Calculated properties

Cs$_2$TlCl$_3$ in R-3c
functional: r2SCAN+rVV10
average volume per atom: 37.6 Å^3/atom

RbBe$_2$ScCl$_8$ in R-3
functional: r2SCAN+rVV10
average volume per atom: 23.1 Å^3/atom